DFT results

With DFT-PBEsol, we obtain for a (100)-oriented surface of BaFeMoP2 [No. 119] (7.7 Å thick) an electronic DOS in a window of about ±0.2 eV centered on the Fermi energy of 0.762 states/eV per atom, a degree of spin polarisation around EF of -2.60 % and a largest local magnetic moment (spin contribution) of 1.940 μ_B.